Simulation summary

GW (G0W0@PBE) gives rock-salt LiBr (Fm-3m) a calculated bandgap of 7.33 eV. When LiBr (Fm-3m) is measured, the band gap is 7.95 eV (NaCl structure).
GW (G0W0@PBE) predicts that trigonal ordered Mg$_{0.5}$Cd$_{0.5}$S (P3m1, no. 156) (uniaxially strained by +3% along [0001]) has a calculated bandgap of 3.05 eV.
DFT-LDA gives wurtzite ZnO (P63mc) (+1% biaxial strain in the (0001) plane) a calculated bandgap of 0.81 eV. Experiment gives unstrained ZnO (wurtzite, P63mc) a band gap of 3.2 eV.
HSEsol gives calcite-type MgCO$_3$ a calculated bandgap of 7.02 eV.
DFT (PBE) gives tetragonal ZrInN$_2$ (P4/mmm, no. 123) a calculated bandgap of 0.00 eV.
PBE0@PBE gives cubic PbF$_2$ (Fm$\bar{3}$m, no. 225) (20 GPa) a calculated bandgap of 6.14 eV. In experiments on PbF2 (CaF2 type, Fm-3m) at ambient pressure, the band gap is 5.0 eV (approximate).
HSE06 hybrid DFT predicts that zinc-blende SiGe (F-43m) (+1% biaxial strain in the (001) plane, other dimensions held) has a calculated bandgap of 1.05 eV. When Si0.5Ge0.5 (alloy, amorphous) is measured, the optical gap is 1.45 eV (film, hydrogenated a-Si,Ge:H, about 50 at.% Ge, glow discharge, Tauc plot).
PBE+D3(BJ) gives antifluorite Na$_2$Se a calculated bandgap of 2.20 eV.